Formula; System; Theory; Remark; Mean nearest-neighbor distance of N [Å]; Displacement of N from the lattice site [Å]; Mean nearest-neighbor distance of the replaced atom in the undoped host [Å]
2H-WS2:N (P63/mmc, [N] = 7.7×10²⁰ cm⁻³, 2.08% of S sites); bulk layered crystal, periodic array of neutral dopants, at the undoped r2SCAN+rVV10 lattice, site symmetry 3m; r2SCAN+rVV10; not checked against measurements; 2.019; 0.56; 2.409